Formula	Space group	Method	Remark	ΔE<sub>mix</sub> vs. R3 Ag<sub>4</sub>Al<sub>3</sub> and R3 Cu<sub>4</sub>Al<sub>3</sub> [meV/atom]
Cu3AgAl3	P1	rev-vdW-DF2	doubtful: it includes the strain energy of another functional's geometry	20.34